Computed values

Within r2SCAN, BC8 germanium (110) (9.8 Å film, hydrogen-capped) (remark: doubtful: it includes the strain energy of another functional's geometry) is found to have a surface formation energy with respect to the bulk and H2 molecules of 0.371 J/m². Within WC, the (110) surface of 3C-SiC (F-43m) (7.7 Å film, hydrogen-capped) (remark: doubtful: it includes the strain energy of another functional's geometry) is found to have a surface formation energy with respect to the bulk and H2 molecules of -0.087 J/m².